DFT results

At the DFT (PBEsol) level, the (100) surface of BaNiZnAs2 [I-4m2] (4.1 Å film) shows an electronic DOS in a window of about ±0.2 eV centered on the Fermi energy of 0.839 states/eV per atom.
At the r²SCAN+rVV10 level, La1 N1 Ni1 Si1 [No. 129] shows an electronic DOS in a window of about ±0.2 eV centered on the Fermi energy of 0.464 states/eV per atom.
According to HSEsol, the (10-11) surface of NiCu8Ga6 [R-3] (11.0 Å film) has an electronic DOS in a window of about ±0.2 eV centered on the Fermi energy of 0.265 states/eV per atom.
At the r²SCAN+SOC level, the (100) Cu1 Ir1 Zr1 surface [No. 63] (film thickness 6.3 Å) shows an electronic DOS in a window of about ±0.2 eV centered on the Fermi energy of 0.587 states/eV per atom.
At the DFT (PBEsol) level, the (110) surface of Co3Ga2 [P4/mmm] (5.9 Å film) shows an electronic DOS in a window of about ±0.2 eV centered on the Fermi energy of 0.910 states/eV per atom, a spin polarisation in the vicinity of the Fermi level of -30.95 % and a maximum spin magnetic moment on a single atom of 1.889 μB.
At the hybrid DFT (HSE06) level, LuPb2 [I4/mmm] shows an electronic DOS in a window of about ±0.2 eV centered on the Fermi energy of 0.708 states/eV per atom and a mean Fermi speed of 8.029 10⁵ m/s.
At the N12 level, Cr1 V3 W1 [No. 12] shows an electronic DOS in a window of about ±0.2 eV centered on the Fermi energy of 1.087 states/eV per atom.
According to DFT (r2SCAN), the (10-10) Al3 Pd1 Sc3 Si2 surface [No. 189] (film thickness 17.1 Å) has an electronic DOS in a window of about ±0.2 eV centered on the Fermi energy of 0.357 states/eV per atom.
At the r²SCAN+D3(BJ) level, the (11-20) surface of MgSc2O [R3m] (4.8 Å film) shows an electronic DOS in a window of about ±0.2 eV centered on the Fermi energy of 1.155 states/eV per atom.
At the DFT (r2SCAN) level, the (100) Rh5 Ru4 surface [No. 139] (film thickness 8.0 Å) shows an electronic DOS in a window of about ±0.2 eV centered on the Fermi energy of 1.203 states/eV per atom.
At the vdW-DF3-opt1 level, Au1 Pd2 Te6 [No. 162] shows an electronic DOS in a window of about ±0.2 eV centered on the Fermi energy of 0.551 states/eV per atom.
According to DFT (r2SCAN), the (111) B1 Ca2 Rh6 surface [No. 225] (film thickness 18.7 Å) has an electronic DOS in a window of about ±0.2 eV centered on the Fermi energy of 0.708 states/eV per atom.
According to BEEF-vdW, Si1 Ti1 Zr1 [No. 129] has an electronic DOS in a window of about ±0.2 eV centered on the Fermi energy of 0.886 states/eV per atom.
At the DFT (PBEsol) level, a (110) slab of Ca3 Sr4 (t_film ≈ 10 Å, surface ∥ parent {110}_cubic) shows an electronic DOS in a window of about ±0.2 eV centered on the Fermi energy of 1.337 states/eV per atom.
At the DFT (PBEsol) level, the (001) Nb4 Sb1 Se8 surface [No. 216] (film thickness 15.8 Å) shows an electronic DOS in a window of about ±0.2 eV centered on the Fermi energy of 0.515 states/eV per atom.
According to r²SCAN+SOC, the (010) surface of Ca2YAu2AgIn3 [Amm2] (13.5 Å film) (remark: doubtful) has an electronic DOS in a window of about ±0.2 eV centered on the Fermi energy of 0.575 states/eV per atom.